Simulation summary

ZrP2 (zirconium diphosphide) (No. 62) by r²SCAN -> magnetic moment per atom 0.00 μB/atom
ZnMnF6 (R-3) by r²SCAN -> magnetic moment per atom 0.38 μB/atom [measured: saturation moment per atom = 0.359 μB (LiSbF6 type, 4.2 K, magnetization vs 1/H)]
Ti3NiSi3 (C2/m) by r²SCAN -> magnetic moment per atom 0.00 μB/atom
ScIn15Te8Se16 (No. 8) by HSEsol -> magnetic moment per atom 0.00 μB/atom
Na2HgSe2 (No. 139) by r2SCAN+rVV10 -> magnetic moment per atom 0.00 μB/atom
Ba8Sr7ZrO4(O2)14 (No. 1) by r²SCAN -> magnetic moment per atom 0.00 μB/atom
Sc7In8NbF48 (No. 148) by r²SCAN (remark: the magnetic order is undecided) -> magnetic moment per atom 0.03 μB/atom
CrB-type YCo by r²SCAN -> magnetic moment per atom 0.00 μB/atom [measured: YCo (amorphous): saturation moment per atom = 0.3 μB (film, 4.2 K)]